First-principles data

Compound; Space group; Method; Result
IrNi3La4; Pmm2, orthorhombic; DFT-r2SCAN; "small-sphere absorption in water over the 400–700 nm range 14 μm²/μm³; small-sphere absorption in water over the 700–1350 nm range 5.0 μm²/μm³"
SrGa2Ge; Pnma; DFT-r2SCAN; calculated band gap E_g 0.00 eV